DFT results

At the PBEsol level, Ir2CoAl4 (space group P4/mmm) shows a frequency of the lowest Γ-point optical mode (negative values denote imaginary frequencies) of 104.1 1/cm. According to MACE-MPA-0 (machine-learned potential), Ba2Bi2O7 (space group No. 74) has a frequency of the lowest Γ-point optical mode (negative values denote imaginary frequencies) of 32.53 1/cm. According to PBEsol, YZr3N4 (space group No. 194) has a frequency of the lowest Γ-point optical mode (negative values denote imaginary frequencies) of 67.37 1/cm. According to PET-MAD-S 1.6+D3(BJ) (machine-learned potential), C3H5N3O4 (space group No. 9) (P = 3 GPa) has a frequency of the lowest Γ-point optical mode (negative values denote imaginary frequencies) of 73.55 1/cm. At the MACE-MPA-0 (machine-learned potential) level, Ge2Bi2S5 (space group No. 8) shows a frequency of the lowest Γ-point optical mode (negative values denote imaginary frequencies) of -109.6 1/cm. According to PBEsol, Yb2CN2Cl2 (space group C2/m) has a frequency of the lowest Γ-point optical mode (negative values denote imaginary frequencies) of 77.77 1/cm. At the PBEsol level, Ag2LiSbSe4 (space group No. 121) shows a frequency of the lowest Γ-point optical mode (negative values denote imaginary frequencies) of 18.93 1/cm. According to LDA, carbon dioxide (space group No. 136) has a frequency of the lowest Γ-point optical mode (negative values denote imaginary frequencies) of 126.2 1/cm. According to PBEsol, La2Ni2SnSiC2 (space group No. 99) has a frequency of the lowest Γ-point optical mode (negative values denote imaginary frequencies) of 86.73 1/cm. According to PET-OMAD-S (machine-learned potential), Cd4S2SeTe (space group No. 115) has a frequency of the lowest Γ-point optical mode (negative values denote imaginary frequencies) of 30.39 1/cm. At the SevenNet-0 (machine-learned potential) level, Y3Pt2Hg3 (space group No. 189) shows a frequency of the lowest Γ-point optical mode (negative values denote imaginary frequencies) of 36.35 1/cm. At the MACE-MPA-0+D3(BJ) (machine-learned potential) level, Ag2CdSiSe4 (space group No. 31) shows a frequency of the lowest Γ-point optical mode (negative values denote imaginary frequencies) of 21.17 1/cm. According to MACE-MPA-0 (machine-learned potential), LuSc2InN4 (space group No. 10) has a frequency of the lowest Γ-point optical mode (negative values denote imaginary frequencies) of 112.3 1/cm. At the LDA level, NaH2I (space group P21/m) shows a frequency of the lowest Γ-point optical mode (negative values denote imaginary frequencies) of -176.9 1/cm. At the MACE-MPA-0+D3(BJ) (machine-learned potential) level, C12H4N4S3 (space group No. 33) (P = 4.5 GPa) shows a frequency of the lowest Γ-point optical mode (negative values denote imaginary frequencies) of 27.64 1/cm. According to PBEsol, Cs2LiCoF6 (space group No. 164) has a frequency of the lowest Γ-point optical mode (negative values denote imaginary frequencies) of -67.51 1/cm. According to PBEsol, Ti4GaC2S (space group No. 187) has a frequency of the lowest Γ-point optical mode (negative values denote imaginary frequencies) of 106.6 1/cm. At the PBEsol level, Cu5Hg (space group No. 65) shows a frequency of the lowest Γ-point optical mode (negative values denote imaginary frequencies) of 87.95 1/cm. According to PET-OMat-S (machine-learned potential), IrNi6AgAl8 (space group No. 65) has a frequency of the lowest Γ-point optical mode (negative values denote imaginary frequencies) of 56.38 1/cm. At the rVV10 level, C18H10Cl2P2O4 (space group No. 14) shows a frequency of the lowest Γ-point optical mode (negative values denote imaginary frequencies) of 32.03 1/cm. At the PET-OMat-S (machine-learned potential) level, Zr2HgGa (space group P4/mmm) shows a frequency of the lowest Γ-point optical mode (negative values denote imaginary frequencies) of 74.98 1/cm. At the HSE06 level, ScBN2 (space group R3m) shows a frequency of the lowest Γ-point optical mode (negative values denote imaginary frequencies) of 143.4 1/cm. According to PBEsol, YSc4GaN6 (space group No. 156) has a frequency of the lowest Γ-point optical mode (negative values denote imaginary frequencies) of 84.45 1/cm. At the PBEsol level, CeSc2In3 (space group No. 123) shows a frequency of the lowest Γ-point optical mode (negative values denote imaginary frequencies) of 66.23 1/cm. At the PET-OMAD-S (machine-learned potential) level, PtPdLiGa (space group P4mm) shows a frequency of the lowest Γ-point optical mode (negative values denote imaginary frequencies) of 99.99 1/cm. According to PET-OMat-S (machine-learned potential), PdPb3 (space group No. 59) has a frequency of the lowest Γ-point optical mode (negative values denote imaginary frequencies) of -27.28 1/cm. In the lab, unstrained NaBF4 (orthorhombic, Cmcm) shows a refractive index of 1.3012 (at 589 nm, middle principal value). At the PBEsol level, ferruccite (NaBF4) (space group Cmcm) (+1.2% uniaxial strain along [001]) shows a frequency of the lowest Γ-point optical mode (negative values denote imaginary frequencies) of 47.41 1/cm, a relative permittivity εr (electronic contribution, averaged over directions) of 1.779 and a n_avg (long-wavelength limit, mean over directions) of 1.334. According to PET-OMAD-S+D3(BJ) (machine-learned potential), Ca3Ga3Sn2VO14 (space group No. 150) has a frequency of the lowest Γ-point optical mode (negative values denote imaginary frequencies) of -144.2 1/cm. According to EAM (force field), Ta4Pt3 (space group No. 191) has a frequency of the lowest Γ-point optical mode (negative values denote imaginary frequencies) of 49.41 1/cm. At the r2SCAN level, an isolated sheet of stannic sulfide (under an in-plane biaxial strain of +1.2%) shows a frequency of the lowest Γ-point optical mode (negative values denote imaginary frequencies) of 197.5 1/cm. At the N12 level, Zr2WAg (space group No. 123) shows a frequency of the lowest Γ-point optical mode (negative values denote imaginary frequencies) of 107.1 1/cm. At the MACE-MPA-0 (machine-learned potential) level, CrCu7 (space group No. 225) shows a frequency of the lowest Γ-point optical mode (negative values denote imaginary frequencies) of 86.47 1/cm.